Simulation summary

Task: estimate the LAK on r2SCAN geometries result for an O atom (bonded to 4 Zn; 3.39 Å from the defect) at an O vacancy with one H 4.0 Å away (charge -1; as H on metal; the missing O was bonded to 1 Ga and 2 Zn; the metals nearest to the vacant site are Zn at 1.4 Å, Zn at 1.7 Å, Ga at 2.1 Å, Ga at 3.1 Å and Zn at 3.2 Å) in amorphous gallium-zinc oxide (1:2 Ga:Zn) (remark: such values missed their lab check; a learned potential made the glass; metals trap two of the electrons, and in HSE06 such forms are almost never as stable as charge +1).
Answer: C_Q (e²qQ/h) of ¹⁷O 2.54 MHz

Q: What does HSE06 on r2SCAN geometries give for an O atom (bonded to 1 In and 2 Zn; 3.71 Å from the defect) at an O vacancy holding one H (charge +1; as H on metal; the missing O was bonded to 4 Zn; nearest metals Zn at 1.9 Å, Zn at 1.9 Å, Zn at 2.1 Å, Zn at 2.6 Å and Zn at 3.2 Å) in amorphous indium-zinc oxide (1:5 In:Zn) (remark: such values missed their lab check; a learned potential made the glass)?
A: The C_Q (e²qQ/h) of ¹⁷O is -3.94 MHz.

Q: What does HSE06 on r2SCAN geometries give for an O atom (bonded to 2 In and 1 Ga at 1.84 to 2.14 Å) in amorphous indium-gallium oxide (3:1 In:Ga) (defect-free, quenched sample 8) (remark: such values missed their lab check; a learned potential made the glass)?
A: The C_Q (e²qQ/h) of ¹⁷O is 6.46 MHz.

Q: What does r2SCAN meta-GGA give for an O atom (bonded to 1 In and 2 Ga; 3.27 Å from the defect) at an O vacancy (charge 0; the missing O was bonded to 1 In and 2 Ga; nearest metals Ga at 1.5 Å, In at 1.9 Å, Ga at 2.4 Å, Ga at 3.3 Å and Ga at 3.7 Å) in amorphous indium gallium zinc oxide with an atomic ratio of In:Ga:Zn = 2:3:1 (remark: such values missed their lab check; a learned potential made the glass)?
A: The C_Q (e²qQ/h) of ¹⁷O is 2.35 MHz and the EFG tensor asymmetry is 0.27.

Q: What does HSE06 on r2SCAN geometries give for an O atom (bonded to 1 In and 2 Ga; 3.63 Å from the defect) at an O vacancy holding one H (charge -1; as H on metal; the missing O was bonded to 1 In, 1 Ga and 1 Zn; nearest metals Ga at 1.6 Å, In at 1.9 Å, Zn at 1.9 Å, Ga at 3.2 Å and In at 3.5 Å) in amorphous InGaZnO4 (cooled at 3 K/ps) (remark: such values missed their lab check; a learned potential made the glass; metals trap two of the electrons, and in HSE06 such forms are almost never as stable as charge +1; includes a lasting rearrangement of the glass)?
A: The C_Q (e²qQ/h) of ¹⁷O is 5.95 MHz.

Task: estimate the HSE06 on r2SCAN geometries result for an O atom (bonded to 2 Ga and 1 Zn; 3.35 Å from the defect) at interstitial H (charge -1; as H on metal; nearest metals Zn at 1.7 Å, Zn at 1.7 Å, Zn at 2.8 Å, Zn at 3.1 Å and Ga at 3.2 Å) in amorphous gallium-zinc oxide (1:1 Ga:Zn) (remark: such values missed their lab check; a learned potential made the glass; usually not the lowest form at this charge).
Answer: C_Q (e²qQ/h) of ¹⁷O 5.29 MHz

Q: What does r2SCAN meta-GGA give for an O atom (of a hydroxyl; neighbours Zn at 1.97 Å (which has 4 O), Zn at 1.97 Å (4 O), Zn at 2.10 Å (4 O); H at 0.986 Å; 0.99 Å from the defect) at interstitial H (charge +1; as a hydroxyl; nearest metals Zn at 2.4 Å, Zn at 2.5 Å, Zn at 2.6 Å, Ga at 2.9 Å and Zn at 3.2 Å) in amorphous indium gallium zinc oxide with an atomic ratio of In:Ga:Zn = 2:1:3 (remark: such values missed their lab check; a learned potential made the glass; includes a lasting rearrangement of the glass)?
A: The C_Q (e²qQ/h) of ¹⁷O is -5.07 MHz and the EFG tensor asymmetry is 0.51.

Task: estimate the LAK on r2SCAN geometries result for an O atom (bonded to 1 In, 1 Ga and 1 Zn; 2.74 Å from the defect) at an O vacancy holding two H (charge 0; as two H on metals; the missing O was bonded to 1 Ga and 2 Zn; nearest metals Ga at 1.9 Å, Zn at 1.9 Å, Zn at 2.1 Å, Zn at 3.1 Å and Ga at 3.3 Å) in amorphous indium gallium zinc oxide with an atomic ratio of In:Ga:Zn = 1:1:2 (remark: such values missed their lab check; a learned potential made the glass).
Answer: C_Q (e²qQ/h) of ¹⁷O 5.40 MHz

Q: What does HSE06 on r2SCAN geometries give for an O atom (bonded to 3 In and 1 Ga; 2.42 Å from the defect) at interstitial H (charge -1; as H on metal; nearest metals In at 1.9 Å, In at 2.1 Å, Ga at 2.3 Å, Ga at 2.6 Å and In at 2.8 Å) in amorphous indium gallium zinc oxide with an atomic ratio of In:Ga:Zn = 10:1:1 (remark: such values missed their lab check; a learned potential made the glass; usually not the lowest form at this charge)?
A: The C_Q (e²qQ/h) of ¹⁷O is -4.01 MHz.

Q: What does r2SCAN meta-GGA give for an O atom (bonded to 1 In, 1 Ga and 1 Zn; 3.52 Å from the defect) at an O vacancy with one H 2.6 Å away (charge -1; as H on metal; the missing O was bonded to 1 Ga and 3 Zn; the metals nearest to the vacant site are Ga at 1.5 Å, Zn at 1.7 Å, Zn at 1.8 Å, Zn at 3.0 Å and Ga at 3.3 Å) in amorphous indium gallium zinc oxide with an atomic ratio of In:Ga:Zn = 1:3:2 (remark: such values missed their lab check; a learned potential made the glass; metals trap two of the electrons, and in HSE06 such forms are almost never as stable as charge +1)?
A: The C_Q (e²qQ/h) of ¹⁷O is 5.01 MHz and the EFG tensor asymmetry is 0.36.

Q: What does LAK on r2SCAN geometries give for an O atom (bonded to 1 Ga and 2 Zn; 2.83 Å from the defect) at an O vacancy holding one H (charge -1; as H on metal; the missing O was bonded to 2 In, 1 Ga and 1 Zn; nearest metals Ga at 1.6 Å, In at 2.1 Å, In at 2.2 Å, Zn at 2.9 Å and Zn at 3.0 Å) in amorphous indium gallium zinc oxide with an atomic ratio of In:Ga:Zn = 3:2:1 (remark: such values missed their lab check; a learned potential made the glass; it may ionize in a larger cell; metals trap two of the electrons, and in HSE06 such forms are almost never as stable as charge +1)?
A: The C_Q (e²qQ/h) of ¹⁷O is -3.27 MHz.

Task: estimate the r2SCAN meta-GGA result for an O atom (bonded to 2 In and 1 Ga at 1.84 to 2.08 Å) in amorphous indium-gallium oxide (2:1 In:Ga) (defect-free, quenched sample 6) (remark: such values missed their lab check; a learned potential made the glass).
Answer: C_Q (e²qQ/h) of ¹⁷O 5.19 MHz and EFG tensor asymmetry 0.64

Task: estimate the LAK on r2SCAN geometries result for an O atom (neighbours Zn at 1.94 Å (which has 3 O), Zn at 1.98 Å (4 O), Zn at 1.98 Å (4 O), In at 2.16 Å (5 O); 3.17 Å from the defect) at an O vacancy (charge +2; the missing O was bonded to 1 In and 2 Zn; nearest metals In at 2.2 Å, Zn at 2.7 Å, Zn at 2.8 Å, Zn at 2.8 Å and Zn at 3.0 Å) in amorphous indium gallium zinc oxide with an atomic ratio of In:Ga:Zn = 5:1:6 (remark: such values missed their lab check; a learned potential made the glass; includes a lasting rearrangement of the glass; the sign means little, as η is near 1).
Answer: C_Q (e²qQ/h) of ¹⁷O -2.26 MHz and EFG tensor asymmetry 0.90

Q: What does HSE06 on r2SCAN geometries give for an O atom (bonded to 3 Ga; 3.24 Å from the defect) at an O vacancy holding two H (charge +2; as one H on metal and a hydroxyl; the missing O was bonded to 3 Ga; nearest metals Ga at 1.8 Å, Ga at 1.8 Å, Ga at 2.3 Å, Ga at 2.9 Å and Ga at 3.3 Å) in am-Ga2O3 (remark: such values missed their lab check; a learned potential made the glass)?
A: The C_Q (e²qQ/h) of ¹⁷O is 7.46 MHz.

Task: estimate the HSE06 on r2SCAN geometries result for an O atom (bonded to 3 In at 2.04 to 2.14 Å) in amorphous indium-zinc oxide (5:1 In:Zn) (defect-free, quenched sample 5) (remark: such values missed their lab check; a learned potential made the glass).
Answer: C_Q (e²qQ/h) of ¹⁷O 4.80 MHz

Q: What does LAK on r2SCAN geometries give for an O atom (bonded to 2 Ga and 1 Zn; 3.75 Å from the defect) at an O vacancy holding one H (charge -1; as H on metal; the missing O was bonded to 3 Ga; nearest metals Ga at 1.6 Å, Ga at 1.7 Å, Ga at 2.1 Å, Ga at 3.2 Å and Ga at 3.6 Å) in amorphous gallium-zinc oxide (5:1 Ga:Zn) (remark: such values missed their lab check; a learned potential made the glass; metals trap two of the electrons)?
A: The C_Q (e²qQ/h) of ¹⁷O is 4.05 MHz.